Calculated properties

With rev-vdW-DF2, we obtain for the H_Ni defect at a site 1.7 Å under the (100) surface of ferromagnetically ordered Ni (H off-centre in the vacancy, vacancy formation energy included) (remark: this method missed its lab check on pure metals) a substitutional formation energy of H on the Ni site relative to ½ H2(g) and ferromagnetic bulk Ni of 0.76 eV and a segregation energy relative to the equivalent site 5.2 Å below the surface (negative if this site is favored) of -0.59 eV.
With rev-vdW-DF2, we obtain for Ir in place of one Rh atom 0.5 Å below the Si-terminated MnP-type RhSi(011) surface (axes b < a < c) (remark: this method missed its lab check on pure metals) an E_f(Ir_Rh) with respect to solid Ir and Rh of 0.30 eV and a segregation energy relative to the equivalent site 3.3 Å below the surface (negative if this site is favored) of 0.04 eV.
With BEEF-vdW on rescaled rev-vdW-DF2 geometries, we obtain for substitutional Zr at the Ta site 3.3 Å below the Si-terminated TaSi2(10-12) surface (remark: the same calculation in rev-vdW-DF2 missed its lab check on pure metals) an E_f(Zr_Ta) with respect to solid Zr and Ta of -0.12 eV and a segregation energy relative to the equivalent site 4.2 Å below the surface (negative if this site is favored) of -0.10 eV.
Calculations on H substituting for one Si atom in the outermost layer of the Mo/Si-terminated tetragonal MoSi2(110) surface (H off-centre in the vacancy, vacancy formation energy included) with RPBE on rescaled rev-vdW-DF2 geometries (remark: the same calculation in rev-vdW-DF2 missed its lab check on pure metals) yield a substitutional energy of H in place of Si (H from ½ H2 gas, Si to bulk Si) of 0.98 eV and a segregation energy relative to the equivalent site 4.5 Å below the surface (negative if this site is favored) of -1.31 eV.
With RPBE on rescaled rev-vdW-DF2 geometries, we obtain for Pd-substituted IrAl(110) (one Al replaced in the terminating Al/Ir plane) (remark: the same calculation in rev-vdW-DF2 missed its lab check on pure metals) an E_f(Pd_Al) with respect to solid Pd and Al of 2.05 eV and a segregation energy relative to the equivalent site 4.4 Å below the surface (negative if this site is favored) of -1.00 eV.
With rev-vdW-DF2, we obtain for the Nb_Co defect at a site 4.0 Å under the (0001) surface of ferromagnetically ordered Co (remark: this method missed its lab check on pure metals) an incorporation energy of Nb in place of Co with respect to crystalline Nb and ferromagnetic crystalline Co of 0.19 eV.
With BEEF-vdW on rescaled rev-vdW-DF2 geometries, we obtain for Ir in place of one Ni atom 1.4 Å below the Al-terminated NiAl(100) surface (remark: the same calculation in rev-vdW-DF2 missed its lab check on pure metals; the clean slab may be magnetic) an incorporation energy of Ir in place of Ni with respect to crystalline Ir and ferromagnetic crystalline Ni of -0.57 eV.
With r²SCAN+rVV10 on rescaled rev-vdW-DF2 geometries, we obtain for Sc in place of one Al atom 4.7 Å below the Al-terminated θ-CuAl2(001) surface (remark: the same calculation in rev-vdW-DF2 missed its lab check on pure metals) an E_f(Sc_Al) with respect to solid Sc and Al of -0.82 eV.
With RPBE on rescaled rev-vdW-DF2 geometries, we obtain for substitutional Pd at the Co site 4.1 Å below the Al/Co-terminated CoAl(110) surface (remark: the same calculation in rev-vdW-DF2 missed its lab check on pure metals) an incorporation energy of Pd in place of Co with respect to crystalline Pd and ferromagnetic crystalline Co of -0.18 eV.
Calculations on Mo(321) (stepped surface) with Ir on one top-plane Mo site with BEEF-vdW on rescaled rev-vdW-DF2 geometries (remark: the same calculation in rev-vdW-DF2 missed its lab check on pure metals) yield an E_f(Ir_Mo) with respect to solid Ir and Mo of -0.76 eV and a segregation energy relative to the equivalent site 4.0 Å below the surface (negative if this site is favored) of -1.01 eV.
With rev-vdW-DF2, we obtain for substitutional P at the Si site 2.1 Å below the Sc-terminated ScSi(010) surface (in the c < a < b setting) (remark: this method missed its lab check on pure metals; run without spin, though it may be magnetic) a substitution energy of P for Si (P referenced to gas-phase PH3 minus 3/2 H2, Si to solid Si) of -0.96 eV.
Calculations on substitutional Mo at the Ru site 4.2 Å below the Al/Ru-terminated RuAl(110) surface with rev-vdW-DF2 (remark: this method missed its lab check on pure metals) yield an E_f(Mo_Ru) with respect to solid Mo and Ru of 1.09 eV.
With rev-vdW-DF2, we obtain for a single substitutional Ir impurity in the surface plane of Ta(110) (remark: this method missed its lab check on pure metals) an E_f(Ir_Ta) with respect to solid Ir and Ta of -1.66 eV and a segregation energy relative to the equivalent site 4.6 Å below the surface (negative if this site is favored) of 0.26 eV.
With BEEF-vdW on rescaled rev-vdW-DF2 geometries, we obtain for the Si-terminated ZrSi2(021) surface with one Si atom at 5.3 Å depth replaced by Nb (lattice parameters c < a < b, Nb relaxed off-site) (remark: the same calculation in rev-vdW-DF2 missed its lab check on pure metals) an E_f(Nb_Si) with respect to solid Nb and Si of 2.50 eV.
Calculations on the TiSi(210) slab with one Zn atom substituted at the Si site 0.7 Å below its Si/Ti-terminated surface (lattice parameters b < c < a) with rev-vdW-DF2 (remark: this method missed its lab check on pure metals; run without spin, though it may be magnetic) yield an E_f(Zn_Si) with respect to solid Zn and Si of 1.42 eV and a segregation energy relative to the equivalent site 5.0 Å below the surface (negative if this site is favored) of 0.24 eV.
Calculations on Sb on Ru's site in amorphous Ru50Zr50 (mean over sites) with DFT (r2SCAN) (remark: not checked against measurements; a learned potential made the glass) yield an E_sub with μ_Sb and μ_Ru set to the bulk elements of -0.52 eV.
With RPBE on r²SCAN geometries, we obtain for P on Ta's site in amorphous Ir45Ta55 (mean over sites) (remark: not checked against measurements; a learned potential made the glass; only 2 sites gave a value) an E_sub with μ_P and μ_Ta set to the bulk elements of -0.37 eV.
Calculations on a single Cu dopant replacing a host atom 4.5 Å under the Ti(0001) surface with r²SCAN+rVV10 on rescaled rev-vdW-DF2 geometries (remark: the same calculation in rev-vdW-DF2 missed its lab check on pure metals; magnetic, but relaxed without spin) yield an E_f(Cu_Ti) with respect to solid Cu and Ti of 0.16 eV.
With BEEF-vdW on rescaled rev-vdW-DF2 geometries, we obtain for the Ni/Si-terminated NiSi(010) slab with Mg substituted for one of its top-layer Si atoms (axes chosen so that b < a < c) (remark: the same calculation in rev-vdW-DF2 missed its lab check on pure metals) an E_f(Mg_Si) with respect to solid Mg and Si of -0.37 eV and a segregation energy relative to the equivalent site 5.0 Å below the surface (negative if this site is favored) of -1.10 eV.
Calculations on Nb substituted at the Zr position in non-crystalline Zr41Si11N48 (arithmetic mean over sites) with DFT (r2SCAN) (remark: not checked against measurements; a learned potential made the glass) yield an E_sub with μ_Nb and μ_Zr set to the bulk elements of 1.31 eV.
With BEEF-vdW on rescaled rev-vdW-DF2 geometries, we obtain for I substituted for one Ti atom 4.2 Å below the TiN(100) surface (remark: the same calculation in rev-vdW-DF2 missed its lab check on pure metals) a substitution energy of I for Ti (I referenced to gas-phase HI minus ½ H2, Ti to solid Ti) of 11.30 eV.
With rev-vdW-DF2, we obtain for one tungsten atom incorporated substitutionally on the titanium sublattice 4.5 Å beneath the C49-TiSi2(021) surface terminated by silicon (axis setting a < c < b) (remark: this method missed its lab check on pure metals; the real surface would probably be partly covered by its own adatoms) an E_f(W_Ti) with respect to solid W and Ti of 1.55 eV.
Calculations on substitutional Rh at the Nb site 1.2 Å below the Si-terminated NbSi2(10-12) surface with RPBE on rescaled rev-vdW-DF2 geometries (remark: the same calculation in rev-vdW-DF2 missed its lab check on pure metals) yield an E_f(Rh_Nb) with respect to solid Rh and Nb of -0.09 eV and a segregation energy relative to the equivalent site 4.1 Å below the surface (negative if this site is favored) of -0.90 eV.
With r²SCAN+rVV10 on rescaled rev-vdW-DF2 geometries, we obtain for substitutional Rh at the Ti site 1.3 Å below the Al-terminated Al3Ti(110) surface (remark: the same calculation in rev-vdW-DF2 missed its lab check on pure metals) an E_f(Rh_Ti) with respect to solid Rh and Ti of -0.35 eV and a segregation energy relative to the equivalent site 4.0 Å below the surface (negative if this site is favored) of 0.12 eV.
With r²SCAN+rVV10 on rescaled rev-vdW-DF2 geometries, we obtain for substitutional H at the Rh site 2.3 Å below the Al/Rh-terminated RhAl(110) surface (H off-centre in the vacancy, vacancy formation energy included) (remark: the same calculation in rev-vdW-DF2 missed its lab check on pure metals) a substitutional energy of H in place of Rh (H from ½ H2 gas, Rh to bulk Rh) of 2.49 eV and a segregation energy relative to the equivalent site 4.3 Å below the surface (negative if this site is favored) of -0.40 eV.
With DFT (r2SCAN), we obtain for Pd substituted at the W position in non-crystalline Ta40W35Si25 (arithmetic mean over sites) (remark: not checked against measurements; a learned potential made the glass; only 2 sites gave a value) an E_sub with μ_Pd and μ_W set to the bulk elements of -0.54 eV.
Calculations on Sb substituted at the W position in non-crystalline Ni55W45 (arithmetic mean over sites) with DFT (r2SCAN) (remark: not checked against measurements; a learned potential made the glass; only 1 site gave a value) yield an E_sub with μ_Sb and μ_W set to the bulk elements of 0.70 eV.
Calculations on Mg in place of one Co atom 3.8 Å below the Co/Si-terminated CoSi2(110) surface with RPBE on rescaled rev-vdW-DF2 geometries (remark: the same calculation in rev-vdW-DF2 missed its lab check on pure metals) yield an incorporation energy of Mg in place of Co with respect to crystalline Mg and ferromagnetic crystalline Co of 3.11 eV.
Calculations on Nb on Ta's site in amorphous Ta39Al14N47 (mean over sites) with PBEsol on r²SCAN geometries (remark: not checked against measurements; a learned potential made the glass) yield an E_sub with μ_Nb and μ_Ta set to the bulk elements of -0.04 eV.
Calculations on the Ti5Si3(0001) slab with one In atom substituted at the Si site 2.6 Å below its Si/Ti-terminated surface with rev-vdW-DF2 (remark: this method missed its lab check on pure metals) yield a substitution energy of In for Si (In referenced to gas-phase InH3 minus 3/2 H2, Si to solid Si) of 0.06 eV.
Calculations on Si on W's site in amorphous W64B20N16 (mean over sites) with DFT (r2SCAN) (remark: not checked against measurements; a learned potential made the glass) yield an E_sub with μ_Si and μ_W set to the bulk elements of 0.45 eV.
With PBEsol on r²SCAN geometries, we obtain for K on W's site in amorphous W36Si14N50 (mean over sites) (remark: not checked against measurements; a learned potential made the glass; the glass settled further at some sites) an E_sub with μ_K and μ_W set to the bulk elements of 1.64 eV.